compound; case; functional; remark; result
SiHCl3 on Ni/Si-terminated NiSi(111) with 1.9 dmap nm⁻² preadsorbed; 1.54 nm² cell, dmap: 1-dimethylamino-2-propoxide; rev-vdW-DF2; "this method missed its lab check on clean surfaces; the layer has a lower arrangement that the search missed"; adsorption energy (negative if bound) -0.39 eV
SiH2(NHtBu)2 adsorbed on bare GaN(10-10); coverage 0.55 per nm², intact; r²SCAN+rVV10; "not checked against measurements; partly dissociated, with a bond stretched by over 18%"; adsorption energy (negative if bound) -3.82 eV
Rh(CH2CHCH2)(CO)2 adsorbed on the Si-terminated (011) surface of MnP-type RhSi (axes b < a < c) with 7.6 Cl per nm² adsorbed beforehand; 1.58 nm² cell; rev-vdW-DF2; "this method missed its lab check on clean surfaces; the layer rearranges into a higher form than its reference, and a lower one may exist"; "adsorption energy (negative if bound) -1.24 eV; change in adsorption energy from the clean surface (positive if weaker) 1.59 eV"
SiH2I2* on Si-terminated NiSi2(111) precovered by CO* at 7.8 nm⁻²; 1.15 nm² cell; RPBE//rev-vdW-DF2; "the same calculation in rev-vdW-DF2 missed its lab check on clean surfaces; the surface itself rearranges; the layer rearranges into a lower form than its reference; the layer has a lower arrangement that the search missed; the layer is metastable"; "adsorption energy (negative if bound) 0.31 eV; change in adsorption energy from the clean surface (positive if weaker) 0.06 eV"
Sn(NMe2)4 adsorbed on bare wurtzite ZnO(10-10); coverage 0.75 per nm², intact; r²SCAN+rVV10; not checked against measurements; adsorption energy (negative if bound) -3.60 eV
TaCl4 adsorbed on Al-terminated Al3Ta(110) precovered with 4.3 I per nm²; 1.4 nm² cell; r²SCAN+rVV10//rev-vdW-DF2; "the same calculation in rev-vdW-DF2 missed its lab check on clean surfaces; the layer rearranges into a higher form than its reference, and a lower one may exist; an adsorbed state may be short-lived"; adsorption energy (negative if bound) -1.64 eV
EtSH adsorbed on Si(100)-(2×1), with one Br on each dimer atom; coverage 0.85 per nm², intact; r²SCAN+rVV10; not checked against measurements; adsorption energy (negative if bound) -0.31 eV
MoH2Cp2 adsorbed on Si-terminated tetragonal MoSi2(112) precovered with 3.6 N(CH3)2 per nm²; 1.65 nm² cell; r²SCAN+rVV10//rev-vdW-DF2; the same calculation in rev-vdW-DF2 missed its lab check on clean surfaces; adsorption energy (negative if bound) -0.71 eV
AlH3(N(CH3)3) adsorbed on Al/Ni-terminated NiAl(110) precovered with 3.0 (EtCp) per nm²; 1.64 nm² cell; rev-vdW-DF2; this method missed its lab check on clean surfaces; adsorption energy (negative if bound) -1.13 eV
SiCl4 adsorbed on Si-terminated Mo3Si(110) precovered with 11.8 N per nm²; 1.35 nm² cell; optB88-vdW//rev-vdW-DF2; "the same calculation in rev-vdW-DF2 missed its lab check on clean surfaces; the surface itself rearranges; the layer rearranges into a lower form than its reference; may include a further rebuilding of the surface"; "adsorption energy (negative if bound) -0.64 eV; change in adsorption energy from the clean surface (positive if weaker) -0.10 eV"
N2 adsorbed on Ru(0001) precovered with 5.9 CH3 per nm²; 1.02 nm² cell; RPBE//rev-vdW-DF2; the same calculation in rev-vdW-DF2 missed its lab check on clean surfaces; "adsorption energy (negative if bound) -0.41 eV; change in adsorption energy from the clean surface (positive if weaker) -0.10 eV"
Ti(CH3)Cl3 on the Al-terminated (110) surface of γ-TiAl bearing 8.8 H atoms per nm²; 1.37 nm² cell; r²SCAN+rVV10//rev-vdW-DF2; "the same calculation in rev-vdW-DF2 missed its lab check on clean surfaces; the energy of spin polarization is rev-vdW-DF2's; the slab's lower magnetic state isn't used"; "adsorption energy (negative if bound) -2.54 eV; change in adsorption energy from the clean surface (positive if weaker) -0.03 eV"